First-principles data

Pm-3m Ni3Ge(111) on Pnma Ca2Ge(100) by r²SCAN+rVV10 -> shortest distance across 2.59 Å, interface dipole 2.82 eV
P-3m1 TiSe2(0001) on R-3m LaSb5O12(10-11) by r²SCAN+rVV10 (remark: this method failed a lab check: work of separation) -> work of separation 0.17 J/m²
tetragonal LaOF(001)/hexagonal MoN(10-10) stack by r²SCAN+rVV10 (remark: this method missed its lab check) -> static permittivity of the film along the normal 10.7
hexagonal WN(10-10)/cubic CdS(110) stack by r²SCAN+rVV10 -> shortest distance across 2.41 Å, interface dipole 0.26 eV
tetragonal HfSiS(001)/tetragonal InGaSb2(100) [zincblende (110)] interface by r²SCAN+rVV10 with HSE06 band edges (remark: this method failed a lab check: a barrier's change between two metals on one substrate) -> electron barrier 0.14 eV, hole barrier -0.03 eV
trigonal CaMg2As2(10-11) grown on tetragonal CdSiAs2(110) by r²SCAN+rVV10 with HSE06 band edges -> valence offset (film less substrate) 0.11 eV, conduction offset (film less substrate) 0.50 eV
interfacial O impurity on an carbon lattice site, TiC(111) on 4H-SiC(000-1), 2D concentration of 3.05×10¹⁴ atoms per cm² by r²SCAN (remark: a lone dopant may differ; an idealized interface; this method failed its lab check on Si and Ge) -> segregation energy (from the interior of 4H-SiC) -3.02 eV, segregation energy (from the interior of TiC) 1.10 eV, partition energy (inside TiC less inside 4H-SiC) -4.12 eV, shift of the electron barrier (doped less clean) 0.08 eV
I-42d CdSnAs2(110) on I-42d CuInTe2(110) by HSE06 (remark: not checked against measurements) -> valence offset (film less substrate) -0.21 eV, conduction offset (film less substrate) -0.86 eV
substitutional Mg on the Ga site at the Pt(110)/β-Ga2O3(100) interface, 2D concentration of 1.89×10¹⁴ atoms per cm² by r²SCAN (remark: a lone dopant may differ; an idealized interface; this method failed its lab check on Si and Ge) -> energy relative to the main interface site (in place of Ga, in the interior of β-Ga2O3) 1.41 eV, energy relative to the main interface site (in place of Ga, in the sixth atomic layer of β-Ga2O3) 0.89 eV, energy relative to the main interface site (in place of Ga, in the fourth atomic layer of β-Ga2O3) 0.92 eV, energy relative to the main interface site (in place of Ga, in the second atomic layer of β-Ga2O3) 0.44 eV, energy relative to the main interface site (in place of Ga, in the first atomic layer of β-Ga2O3) 0.00 eV
cubic Rb2PbCl6(110) grown on orthorhombic Sb2Se3(100) by r²SCAN+rVV10 with HSE06 band edges -> valence offset (film less substrate) -1.95 eV, conduction offset (film less substrate) -1.02 eV
Sc3Si5(11-20)/Si(001) contact with Ga dopant atoms on interfacial Si sites, 2D concentration of 1.12×10¹⁴ atoms per cm² by r²SCAN (remark: a lone dopant may differ; an idealized interface; this method failed its lab check) -> shift of the electron barrier (doped less clean) 0.10 eV
Fd-3m TiW(100) [bcc (100)] on Fm-3m YSe(100) by r²SCAN+rVV10 -> work of separation 1.69 J/m², shortest distance across 2.59 Å, contact potential 1.05 eV
cubic BAs(110)/orthorhombic PbZrO3(100) stack by r²SCAN+rVV10 -> work of separation 0.65 J/m², shortest distance across 1.41 Å, interface dipole 0.43 eV
film of WSi3 on a-ZrO2 by r²SCAN with HSE06 band edges (remark: a learned potential made the glass; doubtful) -> hole barrier 3.971 eV
vertical In2Se3-oct/ZrSe3 heterostructure of monolayers by r²SCAN+rVV10 with HSE06 band edges (remark: unreliable, as it has next to no gap; this method failed a lab check: barrier for holes) -> hole barrier from the lower sheet into the upper 0.842 eV
AlB2-type ThNi2(0001)/cubic BAs(111)B stack by r²SCAN+rVV10 (remark: this method failed a lab check: work of separation) -> work of separation 2.77 J/m²